First-principles data

Formula & System & Theory & net rise of the SiF3 over the first 16.99 fs [Å] & net rise of the SiF3 over the first 39.57 fs [Å] & net rise of the SiF3 over the first 62.45 fs [Å] & net rise of the SiF3 over the first 98.41 fs [Å] \\
\hline
F-modified Si(100) (16.9 F atoms/nm² added to the clean p(2×2) buckled-dimer surface) & recoil ejection of SiF3 from the surface, kick along the outward normal to the group SiF3 as a whole, which has 1 Si-Si bond to the surface and whose Si lies 0.67 Å below the highest atom, 1.18 nm² cell at 0 K, one trajectory after a recoil of 4.183 eV & r2SCAN molecular dynamics & 0.50 & 1.07 & 1.51 & 2.00 \\